| crystal | system | functional | remark | reverse barrier referenced to the products adsorbed separately [eV] |
|---|---|---|---|---|
| elementary step CH3OH* → CH3* + OH* on Ir(211) at an F precoverage of 12.8 nm⁻² | cell cross-section 1.09 nm^2 | r2SCAN+rVV10//rev-vdW-DF2 | the same calculation in rev-vdW-DF2 missed its lab check on clean surfaces' barriers; the layer rearranges into a higher form than its reference, and a lower one may exist; the barrier may be far too high, as the path may not begin at the reactant's lowest pose | 1.66 |